r2SCAN+rVV10 with dielectric-dependent hybrid r2SCAN band edges gives F-43m GaAs(110) on F-43m SiGe(110) (remark: not checked against measurements) a hole barrier from GaAs into SiGe of -0.35 eV and an electron barrier from SiGe into GaAs of -0.02 eV.

r2SCAN+rVV10 with HSE06 band edges gives a Cu2O(110)/tetragonal GeO2(100) heterostructure a hole barrier from Cu2O into GeO2 of 3.32 eV and an electron barrier from GeO2 into Cu2O of 1.52 eV.

r2SCAN+rVV10 with HSE06 band edges predicts that a Ba2TiO4(10-1)/SrN2O6(110) heterostructure has a hole barrier from Ba2TiO4 into SrN2O6 of 1.88 eV and an electron barrier from SrN2O6 into Ba2TiO4 of 1.86 eV.

r2SCAN+rVV10 with HSE06 band edges gives a CaMg2Sb2(0001)/AlGaAs2(100) [zincblende (110)] heterostructure a hole barrier from CaMg2Sb2 into AlGaAs2 of 0.54 eV and an electron barrier from AlGaAs2 into CaMg2Sb2 of -0.04 eV.

r2SCAN+rVV10 with HSE06 band edges gives P-1 In4Sn3O12(001) on Pnma BaBr2(001) a hole barrier from In4Sn3O12 into BaBr2 of -0.57 eV and an electron barrier from BaBr2 into In4Sn3O12 of -2.98 eV.

r2SCAN+rVV10 with HSE06 band edges gives an InVO4(011)/InS(101) heterostructure a hole barrier from InVO4 into InS of -2.81 eV and an electron barrier from InS into InVO4 of -0.05 eV.

r2SCAN+rVV10 with dielectric-dependent hybrid r2SCAN band edges gives a ZnTe(110)/InGaSb2(100) [zincblende (110)] heterostructure, coincidence cell 3 (remark: this method missed its lab check) a hole barrier from ZnTe into InGaSb2 of -0.92 eV and an electron barrier from InGaSb2 into ZnTe of 1.33 eV.

r2SCAN+rVV10 with HSE06 band edges predicts that a Mg2Si(111)/AgGaS2(110) heterostructure has a hole barrier from Mg2Si into AgGaS2 of 1.05 eV and an electron barrier from AgGaS2 into Mg2Si of -0.69 eV.

r2SCAN+rVV10 with HSE06 band edges predicts that a CuBSe2(103)/CuAlS2(103) heterostructure (remark: not checked against measurements) has a hole barrier from CuBSe2 into CuAlS2 of 0.90 eV and an electron barrier from CuAlS2 into CuBSe2 of 0.11 eV.

r2SCAN+rVV10 gives a SiGe(110)/AlInP2(112) [zincblende (110)] heterostructure, coincidence cell 2 (remark: not checked against measurements) a hole barrier from SiGe into AlInP2 of 0.87 eV and an electron barrier from AlInP2 into SiGe of -0.25 eV.

r2SCAN+rVV10 with HSE06 band edges gives an AlAs(110)/FeSi(110) heterostructure a hole barrier from AlAs into FeSi of -0.54 eV and an electron barrier from FeSi into AlAs of -0.01 eV.

r2SCAN+rVV10 with HSE06 band edges gives an InGaSb2(001) [zincblende (100)]/AgScO2(01-12) heterostructure a hole barrier from InGaSb2 into AgScO2 of 2.64 eV and an electron barrier from AgScO2 into InGaSb2 of -0.77 eV.